scandium indium carbide Sc2InC (R-3m, rhombohedral) / r2SCAN / CIE L*: 74 / redness (a*): 0.00 / b*: 1 / C*: 1